Formula  Case  Functional  Remark  Result
α-cristobalite SiO2(101) with 4.9 single silanols per nm²  band of the O-H stretch of hydrogen-bonded OH bonded to Hf and Si (one mode per cell) at the reacting site before the step O-HfI3* + H2O → O-HfI2(OH)* + HI (earlier: HfI4 binds at O-H and loses I as HI), 1.6 nm² cell  rev-vdW-DF2  -  mean bond length ⟨r⟩ of the stretching bonds 0.992 Å
AlN(0001) with three OH and one H₂O per four surface Al atoms (one adsorbate on each)  band of the O-H stretch of weakly hydrogen-bonded OH bonded to Al (the lower in wavenumber of 2 such; 6 modes per cell), 1.0 nm² cell  r2SCAN+rVV10  the slab has an unscreened polarization field  mean bond length ⟨r⟩ of the stretching bonds 0.967 Å; length of the H···O hydrogen bond 2.37 Å